Computed values

PBEsol predicts that orthorhombic IrTa (Pmma) (remark: not checked against measurements; the lattice has imaginary phonons at 295 K in one or more functionals) has a squared Drude plasma frequency (ħω_p)² along a of 20.7 eV², a squared Drude plasma frequency (ħω_p)² along b of 40.5 eV² and a squared Drude plasma frequency (ħω_p)² along c of 30.0 eV².